formula & space group & theory & remark & result \\
\hline
RbNpPo2 & R-3m & r2SCAN+rVV10 shifted to the HSE06 gap & - & calculated absorption onset energy minus bandgap 0.02 eV; photon energy at which the direct absorption coefficient reaches 10 μm⁻¹ 1.99 eV; direct absorption coefficient at 589 nm 8.9 per μm; η_max of an ideal 0.5 μm thick solar cell (direct transitions only) 29.4 % \\
YCrTaO6 & P-31c & r2SCAN+U & - & EFG Vzz (Ta) 13.3 ×10²¹ V/m²; Ta-site field-gradient asymmetry parameter 0.00; magnitude of the Ta quadrupole coupling constant 1018 MHz; maximum tantalum nuclear quadrupole resonance (NQR) frequency 218 MHz; EFG Vzz (O) 3.59 ×10²¹ V/m²; O-site field-gradient asymmetry parameter 0.30 \\
BaSrCe2O6 & P21/m & r2SCAN & - & nearest-neighbour bond length d(Ce–O) 2.24 angstrom; nearest-neighbour bond length d(Sr–O) 2.53 angstrom; nearest-neighbour bond length d(Ba–O) 2.66 angstrom \\
Ti3V3Au2 & R32 & r2SCAN & metallic, and in good metals electrons carry most of the heat & bulk-to-shear modulus ratio 1.70; longitudinal wave velocity 5.32 km/s; shear-wave speed cs 3.06 km/s; Debye velocity 3.39 km/s; Debye temperature 405 K; amorphous limit of the lattice thermal conductivity 1.0 W m-1 K-1 \\